First-principles data

The Ti–C complex (Ti$_{\mathrm{Zr}}$–C$_{\mathrm{O}}$) in monoclinic zirconia (charge +2, at a 3-fold site of O, C1 symmetry, local vibrational mode: the only one) was studied in RPBE at r²SCAN's lattice (remark: its lab check passed, but had no case like this), where its harmonic frequency ω equals 889 cm-1.
Within r²SCAN+rVV10//rev-vdW-DF2, cyclo[C(CHCH2)CHCHCHCHCH] adsorbed on Ru(0001) precovered with 2.0 CN per nm² (1.02 nm² cell) (remark: the same calculation in rev-vdW-DF2 missed its lab check on clean surfaces) is found to have a chemisorption or physisorption energy (negative if bound) of -4.50 eV and an adsorption energy penalty vs. the clean surface (positive = weaker binding) of -0.19 eV.
Within ωB97M-V//ωB97X-D3(BJ), the abstraction reaction TiCl$_4$ + H → TiCl$_3$ + HCl in the gas phase (remark: this method missed its lab check on activation energies) is found to have an activation enthalpy ΔH‡ at 298 K for the doublet pathway from isolated reactants of 33.6 kJ/mol.
the gas-phase dissociative electron attachment e⁻ + BCl2(dmae) → BCl(dmae)⁻ (as loosely held pieces) + Cl (dmae: 2-dimethylaminoethoxo) was studied in PBE0-D3(BJ)//ωB97X-D3(BJ) (remark: not checked against measurements), where its thermodynamic threshold (T = 0 K) equals 4.51 eV.
an isolated neutral Li–Au atom pair (lowest electronic state found, head-on collision, by centre-of-mass energy) was studied in scalar-relativistic MP2 (remark: not checked against measurements), where its distance of closest approach at 1 eV equals 1.508 Å, its distance of closest approach at 3 eV equals 1.418 Å, its distance of closest approach at 10 eV equals 1.234 Å, its distance of closest approach at 30 eV equals 1.011 Å, its distance of closest approach at 100 eV equals 0.756 Å and its distance of closest approach at 300 eV equals 0.544 Å.
An O atom (bonded to 2 In and 1 Zn; 3.35 Å from the defect) at interstitial H (charge -1; as H on metal; nearest metals In at 1.9 Å, In at 2.0 Å, In at 3.6 Å, In at 3.7 Å and In at 3.7 Å) in amorphous InGaZnO$_4$ with a low mass density of 5.53 g cm⁻³ was studied in LAK on r²SCAN geometries (remark: such values missed their lab check; a learned potential made the glass; usually not the lowest form at this charge), where its ¹⁷O quadrupole coupling C_Q (eQV_zz/h) equals 4.91 MHz.
Within ωB97X-D3(BJ), gaseous RuO3(NHSi(OSiH3)3)(OH) (remark: a species has a lower, rearranged form) is found to have a molecular dipole moment of 1.10 D.
a slab model of the orthorhombic Pca21 HfO$_2$ (101) surface (free-standing, 12 cation layers) (polar axis c, bare) was studied in r²SCAN+rVV10 (remark: not checked against measurements; includes the effect of the field from its faces' net charge; it may have no barrier to the lower form; only metastable), where its surface excess energy per unit area relative to the parent crystal, averaged over both sides equals 2.519 J m⁻², its E$_{rel}$ (reference: bulk monoclinic P21/c) equals 521.6 meV per cation and its ΔE above the lowest-energy configuration found for the same film equals 48 meV per cation.
Within HSE06 + a hydrogenic model with r²SCAN's band mass, B on Cd's site in wurtzite CdS in P63mc (remark: this method missed its lab check) is found to have a (1+/0) CTL above the VBM of 2.20 eV and a (1+/0) CTL below the CBM of 0.03 eV.
Pd migration by the interstitial mechanism in beta-Ga2O3 in C2/m (path: the lowest for long-range travel along one line, charge 0) was studied in DFT-PBEsol (remark: not checked against measurements), where its minimum eigenvalue of ΔP$_{ij}$ = P$_{ij}$(saddle) − ⟨P$_{ij}$(ground state)⟩, averaged over orientations, P being the elastic dipole tensor (positive for expansion) equals -2.2 eV, its middle eigenvalue of ΔP = P$_{saddle}$ − ⟨P$_{ground}$ state⟩, with ⟨ ⟩ the average over orientations (positive for lattice expansion) equals -2.0 eV and its highest principal value of the activation elastic dipole tensor (saddle point minus orientation-averaged ground state, positive for expansion) equals 0.3 eV.
tetragonal Hf$_{0.5}$Zr$_{0.5}$O$_2$ in P42/nmc with Gd at 3.12% and Ga at 3.12% of the cation sites and O vacancies at 1.56% of the O sites for charge neutrality (stress-free, one quasi-random Hf15Zr15GdGaO63 cell) was studied in r²SCAN+rVV10 (remark: the tetragonal cell is distorted, and is tetragonal only on average), where its effective coordination number of Ga equals 4.0, its mean bond distance of Ga to its bonded neighbours equals 1.876 Å, its effective coordination number of O equals 3.2 and its mean bond distance of O to its bonded neighbours equals 2.132 Å.
Within LAK + Landauer transport, the Σ31 (651)[-111] symmetric tilt grain boundary in CsCl-type RuAl (remark: the same calculation in r2SCAN missed its lab check on pure metals' clean boundaries) is found to have a RA of 0.613 fΩ m², an average probability of electron reflection of 45.5 % and a ballistic Landauer conductance per unit area of 0.7419 ×10¹⁵ S/m².